First-principles data

We ran HSE06 on r2SCAN geometries on substitutional Cd solute on the Ga site at the (0001) growth fault (I1) in hexagonal GaN (gallium nitride) (space group P6_3mc) (net charge -1 e) (remark: not checked against measurements) and found that its segregation energy (on the site nearest the fault plane, negative if bound, from the side of the polar fault on which the guest's energy is lower) is 0.058 eV and its segregation energy (on the lowest site near the fault, negative if bound, from the side of the polar fault on which the guest's energy is lower) is -0.005 eV.
When S substituting for Si at the (111) coherent twin boundary in cubic Si (space group Fd-3m) (net charge 0 e) is calculated with r2SCAN (VASP) (remark: not checked against measurements), the segregation energy (on the site nearest the fault plane, negative if bound) is 0.023 eV, the segregation energy (on the lowest site near the fault, negative if bound) is -0.144 eV and the change in the fault energy per 1% of sites (estimated for a dilute random solution) is -1.3 mJ/m².
We ran HSE06 on r2SCAN geometries (VASP) on S_Sb at the (110) APB in cubic GaSb (gallium antimonide) (space group F-43m) (net charge +1 e) (remark: not checked against measurements) and found that its segregation energy (on the site nearest the fault plane, negative if bound) is 0.364 eV and its segregation energy (on the lowest site near the fault, negative if bound) is -0.044 eV.
We ran r²SCAN on calcium on the copper sublattice at the γ_us configuration for (111) slip by 1/6[11-2] in cubic Cu (space group Fm-3m) (remark: not checked against measurements) and found that its segregation energy (on the site nearest the fault plane, negative if bound) is -0.202 eV and its change in the fault energy per 1% of sites (estimated for a dilute random solution) is -11.0 mJ/m².
When gallium on the aluminum sublattice at the γ_us configuration for (111) slip by 1/6[11-2] in cubic Al (space group Fm-3m) is calculated with PBEsol on r2SCAN geometries (remark: not checked against measurements), the segregation energy (on the site nearest the fault plane, negative if bound) is -0.051 eV.
When substitutional P on the Si site at the (5,3) triple Shockley stacking fault on the (0001) plane in hexagonal SiC (space group P6_3mc) (4H polytype, Zhdanov notation read towards the Si face, charge state +1) is calculated with HSE06 on r2SCAN geometries (VASP) (remark: not checked against measurements; uncertain by about 0.01 eV from the potential step across the fault), the segregation energy (on the site nearest the fault plane, negative if bound, from the bulk's cubic site, from the side of the polar fault on which the guest's energy is lower) is 0.165 eV and the segregation energy (on the lowest site near the fault, negative if bound, from the bulk's cubic site, from the side of the polar fault on which the guest's energy is lower) is 0.097 eV.
We ran HSE06 on r2SCAN geometries on As substituting for Ge at an intrinsic stacking fault (ISF) on (111) in cubic Ge (space group Fd-3m) (net charge +1 e) (remark: not checked against measurements) and found that its segregation energy (on the site nearest the fault plane, negative if bound) is -0.025 eV.
When yttrium at a substitutional gallium site at the extrinsic stacking fault on the (111) plane in cubic GaAs (gallium arsenide) (space group F-43m) (net charge 0 e) is calculated with HSE06 on r2SCAN geometries (VASP) (remark: not checked against measurements), the segregation energy (on the site nearest the fault plane, negative if bound) is -0.115 eV.
When Co on W's site at the top of the slip by 1/2[11-1] on (112) in W (space group Im-3m) is calculated with PBEsol on r2SCAN geometries (remark: not checked against measurements; the reference site may not be converged; this method finds another magnetic state), the segregation energy (on the site nearest the fault plane, negative if bound) is -1.014 eV.
When Nb substituting for Au at the (111) coherent twin boundary in cubic Au (space group Fm-3m) is calculated with RPBE on r2SCAN geometries (remark: not checked against measurements), the segregation energy (on the site nearest the fault plane, negative if bound) is 0.069 eV and the segregation energy (on the lowest site near the fault, negative if bound) is 0.020 eV.
We ran r2SCAN+rVV10 on rescaled rev-vdW-DF2 geometries on Br substituting for one Si atom in the top layer of the Co/Si-terminated CoSi(100) surface (Br moves off-site on relaxation) (remark: the same calculation in rev-vdW-DF2 missed its lab check on pure metals; the slab may have a lower magnetic state) and found that its segregation energy (from the like site 4.4 Å deep, negative if this site is favored) is -5.75 eV.
We ran PBEsol on r2SCAN geometries on Zr substituting for Mo at the (112) coherent twin boundary in cubic Mo (space group Im-3m) (remark: not checked against measurements) and found that its segregation energy (on the site nearest the fault plane, negative if bound) is -0.026 eV.
When zirconium on the rhodium sublattice at the γ_us configuration for (111) slip by 1/6[11-2] in cubic Rh (space group Fm-3m) is calculated with RPBE on r2SCAN geometries (remark: not checked against measurements), the segregation energy (on the site nearest the fault plane, negative if bound) is -0.126 eV and the segregation energy (on the lowest site near the fault, negative if bound) is -0.135 eV.
When one W atom filling a monovacancy 2.3 Å beneath the Pt(111) surface is calculated with RPBE on rescaled rev-vdW-DF2 geometries (remark: the same calculation in rev-vdW-DF2 missed its lab check on pure metals; reference state: run without spin, though it may be magnetic), the segregation energy (from the like site 4.6 Å deep, negative if this site is favored) is -0.16 eV.
We ran PBEsol on r2SCAN geometries on V substituting for Ru at the (110) antiphase boundary in cubic Ru-Al compound RuAl (space group Pm-3m) (fault vector 1/2[1-11], slid laterally off the ideal configuration) (remark: not checked against measurements; the reference site may not be converged; the guest's magnetic state differs between sites; this method finds another magnetic state) and found that its segregation energy (on the site nearest the fault plane, negative if bound) is -0.262 eV.
When Se_P at the (110) APB in cubic InP (indium phosphide) (space group F-43m) (after in-plane rigid-body translation from the ideal configuration, in the +1 charge state) is calculated with HSE06 on r2SCAN geometries (remark: not checked against measurements), the segregation energy (on the site nearest the fault plane, negative if bound) is 0.566 eV and the segregation energy (on the lowest site near the fault, negative if bound) is -0.024 eV.
We ran r2SCAN+rVV10 on rescaled rev-vdW-DF2 geometries on Al_Si in δ-Ni2Si(100) (Ni termination, depth 3.1 Å) (b < a < c setting) (remark: the same calculation in rev-vdW-DF2 missed its lab check on pure metals) and found that its segregation energy (from the like site 3.5 Å deep, negative if this site is favored) is 0.10 eV.
We ran RPBE on r2SCAN geometries on Ta_Ni at the (112) APB in cubic Ni-Al compound NiAl (space group Pm-3m) (1/2[11-1] translation across the fault plane) (remark: not checked against measurements; may be too low, as whole planes slid) and found that its segregation energy (on the site nearest the fault plane, negative if bound) is -1.219 eV.
When an interstitial lithium atom at a (110)-oriented antiphase boundary in cubic InAs (indium arsenide) (space group F-43m) (after in-plane rigid-body translation from the ideal configuration, in the +1 charge state) is calculated with r²SCAN (remark: not checked against measurements), the segregation energy (on the lowest site in the fault, negative if bound) is 0.148 eV and the segregation energy (on the lowest site near the fault, negative if bound) is -0.030 eV.
When interstitial oxygen atom at an I₁-type stacking fault on (0001) in hexagonal Ru (space group P6_3/mmc) is calculated with r²SCAN (remark: not checked against measurements), the segregation energy (on the lowest site in the fault, negative if bound) is -0.837 eV.
When Co substituting for Cd at the (111) coherent twin boundary in cubic CdTe (cadmium telluride) (space group F-43m) (rotation-type twin, total supercell charge 0) is calculated with PBEsol on r2SCAN geometries (remark: not checked against measurements), the segregation energy (on the site nearest the fault plane, negative if bound) is 0.026 eV and the segregation energy (on the lowest site near the fault, negative if bound) is 0.002 eV.
We ran r²SCAN on interstitial hydrogen at an intrinsic stacking fault on the (111) plane of cubic AlN (aluminum nitride) (space group F-43m) (net charge +1 e) (remark: not checked against measurements) and found that its segregation energy (on the lowest site in the fault, negative if bound, from the side of the polar fault on which the guest's energy is lower) is 0.178 eV and its segregation energy (on the lowest site near the fault, negative if bound, from the side of the polar fault on which the guest's energy is lower) is 0.001 eV.
When Se substituting for Si at the (110) stacking fault in tetragonal WSi2 (tungsten silicide) (space group I4/mmm) (1/4[1-11] translation across the fault plane) is calculated with RPBE on r2SCAN geometries (remark: not checked against measurements), the segregation energy (on the site nearest the fault plane, negative if bound) is 0.408 eV and the segregation energy (on the lowest site near the fault, negative if bound) is 0.045 eV.
When Te substituting for Zr at the I2 intrinsic stacking fault on (0001) in hexagonal Zr (space group P6_3/mmc) is calculated with RPBE on r2SCAN geometries (remark: not checked against measurements), the segregation energy (on the site nearest the fault plane, negative if bound) is -0.454 eV.